{"compound": "hydroxylated α-quartz SiO2(0001) (9.7 geminal OH/nm²)", "system": "C atom (in C11H25HfN3; bonded to H, 2 C and Hf; one of 5 alike) of reacted HfCp(NMe2)3 (turned into C11H25HfN3 (with H2 from the slab, on O)), surface coverage 0.70 nm⁻²", "method": "PBEsol ΔSCF on r²SCAN+rVV10 geometries", "remark": "its lab check passed, but had no case like this; other products may be lower", "C 1s core-electron binding energy (CEBE) from the adsorbate-free substrate's vacuum level on a scale anchored to one measured line [eV]": 290.98}